First-principles data

According to DD-RSH-CAM, tetragonal Cd$_5$S$_3$Se$_2$ (space group I-4m2) ([001] axis strained uniaxially by -1%) has a calculated smallest direct gap of 2.190 eV.
At the r2SCAN0 level, tetragonal Br$_5$ClCs$_2$Li$_4$ (space group I-42m) (pressure: 1.5 GPa) shows a calculated smallest direct gap of 7.206 eV.
According to HISS, orthorhombic F$_6$NO$_2$P (space group Cmmm) (pressure: 0.5 GPa) has a calculated smallest direct gap of 6.577 eV.
At the r2SCAN50 level, RbTaSCl4 (space group C2) ((010)-plane biaxial strain: +1%) shows a calculated smallest direct gap of 6.380 eV.